With DFT-HSE06, we obtain for the (100) surface plane of tetragonal potassium cadmium arsenide KCdAs (P4/nmm) (4.5 Å thick film) a computed smallest direct gap of 0.940 eV.

Calculations on the (110) surface plane of cubic strontium gold phosphide SrAuP (P2₁3) (9.3 Å thick film) with DFT-PBEsol yield an ionization potential of 2.59 eV.

Calculations on Ga substituting for Cd (site 2 of 2) in Sc3Cd2InO8 (Cm) (25% Ga) with DFT-r2SCAN yield a lattice constant a of 18.20 Å, a lattice constant b of 3.453 Å, a lattice constant c of 5.970 Å, a mean distance from the doped site to its 4 nearest neighbours of 1.868 Å and a change in volume per atom of -1.512 %.

With r2SCAN+SOC, we obtain for the S_{Te} defect in cubic palladium telluride Pd₃Te₄ (Fd3̄m) (12.5% S doping) a density of states within about 0.4 eV of the Fermi level of 0.535 states/eV per atom.